{"formula": "unsupported (-111) nanosheet comprising 5 cationic layers of m-Hf0.5Zr0.5O2 (P21/c)", "case": "alternating Hf and Zr planes, 6 H2O adsorbed per 44 Å² cell on each surface", "xc": "one-shot HSE06 on r²SCAN+rVV10 orbitals and geometries", "remark": "not checked against measurements", "excess energy over the bulk monoclinic (P21/c) polymorph and free H2O molecules at 0 K [meV per cation]": -186.5}